Computed values

| Compound | Case | Method | Remark | Result |
|---|---|---|---|---|
| CH$_{2}$CO(a) → CHCO(a) + H(a) on the Ru(10-15) facet | - | harmonic transition-state theory on RPBE//rev-vdW-DF2 | - | lg(k$_{fwd}$/s⁻¹) at 200 °C 8.3; lg(k$_{fwd}$/s⁻¹) at 300 °C 9.1; lg(k$_{fwd}$/s⁻¹) at 400 °C 9.7; lg(k$_{rev}$/s⁻¹) at 300 °C, site-normalised, unit coverages 4.3; common logarithm of the reaction probability per molecule striking the surface from the gas at 300 °C 0.0 |
| CCHCHCHCCHCHC* → CCHCHCHC* + CHCHC* on Rh(111) precovered with 4.0 N atoms/nm² | A = 1.01 nm² | harmonic transition-state theory on optB88-vdW//rev-vdW-DF2 | the same calculation in rev-vdW-DF2 missed its lab check on clean surfaces' barriers; the layer rearranges into a higher form than its reference, and a lower one may exist | lg(k$_{fwd}$/s⁻¹) at 200 °C 1.3; lg(k$_{fwd}$/s⁻¹) at 300 °C 3.5; lg(k$_{fwd}$/s⁻¹) at 400 °C 5.1; lg(k$_{rev}$/s⁻¹) at 300 °C, site-normalised, unit coverages 2.9 |
| CCHCHCHCC(ads) → CHCHCHC(ads) + C2(ads) on Si-terminated t-WSi$_{2}$(112) | - | harmonic transition-state theory on r2SCAN+rVV10//rev-vdW-DF2 | the same calculation in rev-vdW-DF2 missed its lab check on barriers | lg(k$_{fwd}$/s⁻¹) at 200 °C -6.4; lg(k$_{fwd}$/s⁻¹) at 300 °C -2.9; lg(k$_{fwd}$/s⁻¹) at 400 °C -0.5; lg(k$_{rev}$/s⁻¹) at 300 °C, site-normalised, unit coverages 3.3 |
| SiCl* dissociation to Cl* and Si* on the W(110) surface | - | harmonic transition-state theory on r2SCAN+rVV10//rev-vdW-DF2 | the same calculation in rev-vdW-DF2 missed its lab check on barriers; the saddle is mainly another motion than the bond's breaking | lg(k$_{fwd}$/s⁻¹) at 200 °C 7.4; lg(k$_{fwd}$/s⁻¹) at 300 °C 8.2; lg(k$_{fwd}$/s⁻¹) at 400 °C 8.8; lg(k$_{rev}$/s⁻¹) at 300 °C, site-normalised, unit coverages 2.0 |
| cleavage of hydrogen from surface-bound SiHN(CH$_{3}$)$_{2}$, with SiN(CH$_{3}$)$_{2}$ and H both staying adsorbed, on Mo$_{3}$Si(110) terminated by silicon | - | harmonic transition-state theory on optB88-vdW//rev-vdW-DF2 | the same calculation in rev-vdW-DF2 missed its lab check on barriers | lg(k$_{fwd}$/s⁻¹) at 200 °C 8.8; lg(k$_{fwd}$/s⁻¹) at 300 °C 9.6; lg(k$_{fwd}$/s⁻¹) at 400 °C 10.2 |
| CH$_{3}$C + O → CH$_{2}$C + OH reaction with all species adsorbed on Co(0001) | - | harmonic transition-state theory on rev-vdW-DF2 | this method missed its lab check on barriers | log₁₀(k$_{1}$/s⁻¹), forward step, per site with θ = 1 for each adsorbed reactant, T = 200 °C -0.1; log₁₀(k$_{1}$/s⁻¹), forward step, per site with θ = 1 for each adsorbed reactant, T = 300 °C 2.1; log₁₀(k$_{1}$/s⁻¹), forward step, per site with θ = 1 for each adsorbed reactant, T = 400 °C 3.7; lg(k$_{rev}$/s⁻¹) at 300 °C, site-normalised, unit coverages 6.5 |
| cleavage of hydrogen from surface-bound CNH, with CN and H both staying adsorbed, on CoSi$_{2}$(111) terminated by silicon | - | harmonic transition-state theory on rev-vdW-DF2 | this method missed its lab check on barriers | lg(k$_{fwd}$/s⁻¹) at 200 °C 0.5; lg(k$_{fwd}$/s⁻¹) at 300 °C 2.5; lg(k$_{fwd}$/s⁻¹) at 400 °C 3.9; lg(k$_{rev}$/s⁻¹) at 300 °C, site-normalised, unit coverages 3.3 |
| splitting of surface-bound Ta(NH$_{2}$)F into surface-bound TaF and NH$_{2}$ on the nitrogen-terminated (10-11) face of the epsilon phase of TaN | - | harmonic transition-state theory on RPBE//rev-vdW-DF2 | - | lg(k$_{fwd}$/s⁻¹) at 200 °C 6.1; lg(k$_{fwd}$/s⁻¹) at 300 °C 7.3; lg(k$_{fwd}$/s⁻¹) at 400 °C 8.1; lg(k$_{rev}$/s⁻¹) at 300 °C, site-normalised, unit coverages 6.8 |
| cyclo[CCH(O)CH$_{2}$CH$_{2}$CCHCH$_{2}$CH$_{2}$]* → cyclo[CCH(O)CH$_{2}$CH$_{2}$CCHCH$_{2}$CH]* + H* on Ir(111) | - | harmonic transition-state theory on optB88-vdW//rev-vdW-DF2 | the same calculation in rev-vdW-DF2 missed its lab check on barriers | lg(k$_{fwd}$/s⁻¹) at 200 °C 11.3; lg(k$_{fwd}$/s⁻¹) at 300 °C 11.6; lg(k$_{fwd}$/s⁻¹) at 400 °C 11.9; lg(k$_{rev}$/s⁻¹) at 300 °C, site-normalised, unit coverages 5.6 |
| splitting of surface-bound SiBrI$_{2}$ into surface-bound SiI$_{2}$ and one bromine adatom on the silicon/titanium-terminated (131) face of C54 TiSi$_{2}$ (a-axis shortest, c-axis longest) | - | harmonic transition-state theory on optB88-vdW//rev-vdW-DF2 | the same calculation in rev-vdW-DF2 missed its lab check on barriers | lg(k$_{fwd}$/s⁻¹) at 200 °C 11.1; lg(k$_{fwd}$/s⁻¹) at 300 °C 11.3; lg(k$_{fwd}$/s⁻¹) at 400 °C 11.5; lg(k$_{rev}$/s⁻¹) at 300 °C, site-normalised, unit coverages 7.2 |
| the reaction MoF* → Mo* + F* on Mo(110) precovered with 10.7 F per nm² | 1.12 nm² cell | harmonic transition-state theory on RPBE//rev-vdW-DF2 | the layer rearranges into a higher form than its reference, and a lower one may exist; the layer has a lower arrangement that the search missed; the saddle has no imaginary mode on a rigid slab | lg(k$_{fwd}$/s⁻¹) at 200 °C 4.4; lg(k$_{fwd}$/s⁻¹) at 300 °C 5.7; lg(k$_{fwd}$/s⁻¹) at 400 °C 6.6; lg(k$_{rev}$/s⁻¹) at 300 °C, site-normalised, unit coverages 8.9 |
| reaction NbF5* + SiI3* → NbF4* + SiFI3* on the Si-terminated NbSi2(10-12) surface | - | harmonic transition-state theory on r2SCAN+rVV10//rev-vdW-DF2 | the same calculation in rev-vdW-DF2 missed its lab check on barriers; further bonds break past the saddle | log₁₀(k$_{1}$/s⁻¹), forward step, per site with θ = 1 for each adsorbed reactant, T = 200 °C 8.2; log₁₀(k$_{1}$/s⁻¹), forward step, per site with θ = 1 for each adsorbed reactant, T = 300 °C 8.8; log₁₀(k$_{1}$/s⁻¹), forward step, per site with θ = 1 for each adsorbed reactant, T = 400 °C 9.2; lg(k$_{rev}$/s⁻¹) at 300 °C, site-normalised, unit coverages 10.3 |
| surface reaction COH_ads → CO_ads + H_ads on CoSi(100), Co/Si termination | - | harmonic transition-state theory on rev-vdW-DF2 | this method missed its lab check on barriers; the saddle has no imaginary mode on a rigid slab; the saddle is mainly another motion than the bond's breaking | lg(k$_{fwd}$/s⁻¹) at 200 °C 11.4; lg(k$_{fwd}$/s⁻¹) at 300 °C 11.6; lg(k$_{fwd}$/s⁻¹) at 400 °C 11.8; lg(k$_{rev}$/s⁻¹) at 300 °C, site-normalised, unit coverages -4.9 |
| dissociation of SiH$_{3}$CH$_{3}$* into SiH$_{2}$CH$_{3}$* and H* on the Si-terminated TiSi(210) surface (lattice parameters b < c < a) | - | harmonic transition-state theory on optB88-vdW//rev-vdW-DF2 | the same calculation in rev-vdW-DF2 missed its lab check on barriers | lg(k$_{fwd}$/s⁻¹) at 200 °C 10.9; lg(k$_{fwd}$/s⁻¹) at 300 °C 11.3; lg(k$_{fwd}$/s⁻¹) at 400 °C 11.6; lg(k$_{rev}$/s⁻¹) at 300 °C, site-normalised, unit coverages 10.3; common logarithm of the reaction probability per molecule striking the surface from the gas at 300 °C 0.0 |
| surface reaction CH$_{2}$CCHCC_ads → CHCCHCC_ads + H_ads on NiAl(110), Al/Ni termination | - | harmonic transition-state theory on RPBE//rev-vdW-DF2 | - | lg(k$_{fwd}$/s⁻¹) at 200 °C 1.7; lg(k$_{fwd}$/s⁻¹) at 300 °C 3.7; lg(k$_{fwd}$/s⁻¹) at 400 °C 5.2; lg(k$_{rev}$/s⁻¹) at 300 °C, site-normalised, unit coverages 7.8 |
| C$_{2}$H$_{4}$* → 2 CH$_{2}$* on Ni(111) | - | harmonic transition-state theory on rev-vdW-DF2 | this method missed its lab check on barriers | lg(k$_{fwd}$/s⁻¹) at 200 °C 3.8; lg(k$_{fwd}$/s⁻¹) at 300 °C 5.4; lg(k$_{fwd}$/s⁻¹) at 400 °C 6.5; lg(k$_{rev}$/s⁻¹) at 300 °C, site-normalised, unit coverages 7.7; common logarithm of the reaction probability per molecule striking the surface from the gas at 300 °C -1.6 |
| Al(CH$_{3}$CH(CH$_{2}$)CH$_{3}$)F$_{2}$* → AlF$_{2}$* + CH$_{3}$CH(CH$_{2}$)CH$_{3}$* on CoAl(110) (mixed Al/Co termination) | - | harmonic transition-state theory on rev-vdW-DF2 | this method missed its lab check on barriers; an earlier saddle may be higher; no saddle was found on the path | lg(k$_{fwd}$/s⁻¹) at 200 °C 12.1; lg(k$_{fwd}$/s⁻¹) at 300 °C 12.4; lg(k$_{fwd}$/s⁻¹) at 400 °C 12.6; lg(k$_{rev}$/s⁻¹) at 300 °C, site-normalised, unit coverages 9.5; common logarithm of the reaction probability per molecule striking the surface from the gas at 300 °C 0.0 |
| the reaction cyclo[CCH2CH2CHCHCHCH2CH]* → cyclo[CCH2CHCHCHCHCH2CH]* + H* on Al-terminated θ-CuAl2(001) | - | harmonic transition-state theory on RPBE//rev-vdW-DF2 | - | lg(k$_{fwd}$/s⁻¹) at 200 °C 0.8; lg(k$_{fwd}$/s⁻¹) at 300 °C 3.0; lg(k$_{fwd}$/s⁻¹) at 400 °C 4.5; lg(k$_{rev}$/s⁻¹) at 300 °C, site-normalised, unit coverages 4.2 |
| reaction Me-amd* → CH3CNCH3* + CH3N* on Ni/Si-terminated NiSi(111) | Me-amd: N,N'-dimethylacetamidinate | harmonic transition-state theory on r2SCAN+rVV10//rev-vdW-DF2 | the same calculation in rev-vdW-DF2 missed its lab check on barriers | lg(k$_{fwd}$/s⁻¹) at 200 °C 8.4; lg(k$_{fwd}$/s⁻¹) at 300 °C 9.2; lg(k$_{fwd}$/s⁻¹) at 400 °C 9.8; lg(k$_{rev}$/s⁻¹) at 300 °C, site-normalised, unit coverages 3.4 |
| the reaction AlH(N(CH3)3)* → AlH* + N(CH3)3* on Al/Rh-terminated RhAl(110) | - | harmonic transition-state theory on optB88-vdW//rev-vdW-DF2 | the same calculation in rev-vdW-DF2 missed its lab check on barriers; further bonds break past the saddle | lg(k$_{fwd}$/s⁻¹) at 200 °C 2.8; lg(k$_{fwd}$/s⁻¹) at 300 °C 4.8; lg(k$_{fwd}$/s⁻¹) at 400 °C 6.2; lg(k$_{rev}$/s⁻¹) at 300 °C, site-normalised, unit coverages 5.9 |
| reaction cyclo[CH(SiCl$_{2}$)CHCHCHCH]* → (Cp)* + SiCl$_{2}$* on Si-terminated TaSi$_{2}$(10-12) | - | harmonic transition-state theory on r2SCAN+rVV10//rev-vdW-DF2 | the same calculation in rev-vdW-DF2 missed its lab check on barriers; no saddle was found on the path | lg(k$_{fwd}$/s⁻¹) at 200 °C 4.2; lg(k$_{fwd}$/s⁻¹) at 300 °C 6.1; lg(k$_{fwd}$/s⁻¹) at 400 °C 7.5; lg(k$_{rev}$/s⁻¹) at 300 °C, site-normalised, unit coverages 8.0 |
| the reaction Al(CH3)2ClI* → Al(CH3)ClI* + CH3* on Al-terminated Al3Ti(110) | - | harmonic transition-state theory on r2SCAN+rVV10//rev-vdW-DF2 | the same calculation in rev-vdW-DF2 missed its lab check on barriers; further bonds break past the saddle | lg(k$_{fwd}$/s⁻¹) at 200 °C 1.1; lg(k$_{fwd}$/s⁻¹) at 300 °C 3.3; lg(k$_{fwd}$/s⁻¹) at 400 °C 4.8; lg(k$_{rev}$/s⁻¹) at 300 °C, site-normalised, unit coverages -0.6 |
| SiH$_{3}$CH$_{3}$* ⟶ SiH$_{2}$CH$_{3}$* + H* at the Ni-terminated (100) facet of δ-phase Ni$_{2}$Si (lattice constants b < a < c) | - | harmonic transition-state theory on RPBE//rev-vdW-DF2 | it probably has a faster way to split | lg(k$_{fwd}$/s⁻¹) at 200 °C 11.7; lg(k$_{fwd}$/s⁻¹) at 300 °C 12.0; lg(k$_{fwd}$/s⁻¹) at 400 °C 12.2; lg(k$_{rev}$/s⁻¹) at 300 °C, site-normalised, unit coverages 8.2; common logarithm of the reaction probability per molecule striking the surface from the gas at 300 °C 0.0 |
| SiCHCH$_{2}$(a) → CH$_{2}$CH(a) + Si(a) on the Cu(111) facet | - | harmonic transition-state theory on r2SCAN+rVV10//rev-vdW-DF2 | the same calculation in rev-vdW-DF2 missed its lab check on barriers; the saddle has no imaginary mode on a rigid slab | lg(k$_{fwd}$/s⁻¹) at 200 °C 3.2; lg(k$_{fwd}$/s⁻¹) at 300 °C 4.7; lg(k$_{fwd}$/s⁻¹) at 400 °C 5.7; lg(k$_{rev}$/s⁻¹) at 300 °C, site-normalised, unit coverages 11.9 |
| the reaction SiF3I* → SiF3* + I* on Ru/Si-terminated CsCl-type RuSi(110) | - | harmonic transition-state theory on rev-vdW-DF2 | this method missed its lab check on barriers | lg(k$_{fwd}$/s⁻¹) at 200 °C 9.7; lg(k$_{fwd}$/s⁻¹) at 300 °C 10.1; lg(k$_{fwd}$/s⁻¹) at 400 °C 10.5; lg(k$_{rev}$/s⁻¹) at 300 °C, site-normalised, unit coverages -3.0; common logarithm of the reaction probability per molecule striking the surface from the gas at 300 °C -1.9 |
| surface reaction cyclo[C(CH$_{2}$CH$_{3}$)(SiI$_{2}$)CHCHCHCH](ads) → EtCp(ads) + SiI$_{2}$(ads) on Si-terminated IrSi(011) (b < a < c setting) | - | harmonic transition-state theory on RPBE//rev-vdW-DF2 | a lower path, on which other bonds change too, may exist | lg(k$_{fwd}$/s⁻¹) at 200 °C 5.1; lg(k$_{fwd}$/s⁻¹) at 300 °C 6.6; lg(k$_{fwd}$/s⁻¹) at 400 °C 7.7; lg(k$_{rev}$/s⁻¹) at 300 °C, site-normalised, unit coverages 1.5 |
| the reaction AlClF* → AlF* + Cl* on Al-terminated γ-TiAl(110) | - | harmonic transition-state theory on RPBE//rev-vdW-DF2 | - | lg(k$_{fwd}$/s⁻¹) at 200 °C 8.2; lg(k$_{fwd}$/s⁻¹) at 300 °C 9.0; lg(k$_{fwd}$/s⁻¹) at 400 °C 9.6; lg(k$_{rev}$/s⁻¹) at 300 °C, site-normalised, unit coverages 11.8 |
| reaction Al(EtCp)Cl2* → AlCl2* + (EtCp)* on Al/Ir-terminated IrAl(110) | - | harmonic transition-state theory on rev-vdW-DF2 | this method missed its lab check on barriers | lg(k$_{fwd}$/s⁻¹) at 200 °C 7.2; lg(k$_{fwd}$/s⁻¹) at 300 °C 8.4; lg(k$_{fwd}$/s⁻¹) at 400 °C 9.3; lg(k$_{rev}$/s⁻¹) at 300 °C, site-normalised, unit coverages 7.1; common logarithm of the reaction probability per molecule striking the surface from the gas at 300 °C 0.0 |
| the reaction SiHCl3* → SiCl3* + H* on Si-terminated tetragonal MoSi2(112) precovered with 16.9 F per nm² | 1.24 nm² cell | harmonic transition-state theory on r2SCAN+rVV10//rev-vdW-DF2 | the same calculation in rev-vdW-DF2 missed its lab check on clean surfaces' barriers; the surface itself rearranges; the layer rearranges into a higher form than its reference, and a lower one may exist; may include a further rebuilding of the surface; further bonds break past the saddle | lg(k$_{fwd}$/s⁻¹) at 200 °C -27.0; lg(k$_{fwd}$/s⁻¹) at 300 °C -20.1; lg(k$_{fwd}$/s⁻¹) at 400 °C -15.3; lg(k$_{rev}$/s⁻¹) at 300 °C, site-normalised, unit coverages -9.7; log10(reaction probability per collision from the gas) at 300 °C, site blocking by the layer ignored -32.8 |
| step SiH$_{4}$* + Cl* → SiH$_{3}$* + HCl* on NiSi$_{2}$(111) with Si termination | - | harmonic transition-state theory on rev-vdW-DF2 | this method missed its lab check on barriers; only an estimate, as no saddle converged | log₁₀(k$_{1}$/s⁻¹), forward step, per site with θ = 1 for each adsorbed reactant, T = 200 °C -1.6; log₁₀(k$_{1}$/s⁻¹), forward step, per site with θ = 1 for each adsorbed reactant, T = 300 °C 0.7; log₁₀(k$_{1}$/s⁻¹), forward step, per site with θ = 1 for each adsorbed reactant, T = 400 °C 2.2; lg(k$_{rev}$/s⁻¹) at 300 °C, site-normalised, unit coverages 6.0 |
| reaction Mo(N(CH3)2)* → Mo* + N(CH3)2* on Mo/N-terminated β-Mo2N(001) | - | harmonic transition-state theory on rev-vdW-DF2 | this method missed its lab check on barriers | lg(k$_{fwd}$/s⁻¹) at 200 °C 5.0; lg(k$_{fwd}$/s⁻¹) at 300 °C 6.4; lg(k$_{fwd}$/s⁻¹) at 400 °C 7.4; lg(k$_{rev}$/s⁻¹) at 300 °C, site-normalised, unit coverages 10.5 |
| the reaction PH2* → PH* + H* on Si-terminated PtSi(011) (axes b < a < c) | - | harmonic transition-state theory on optB88-vdW//rev-vdW-DF2 | the same calculation in rev-vdW-DF2 missed its lab check on barriers; the barrier may be too low, as DFT didn't follow the whole path | lg(k$_{fwd}$/s⁻¹) at 200 °C 3.1; lg(k$_{fwd}$/s⁻¹) at 300 °C 4.7; lg(k$_{fwd}$/s⁻¹) at 400 °C 5.8; lg(k$_{rev}$/s⁻¹) at 300 °C, site-normalised, unit coverages 3.9 |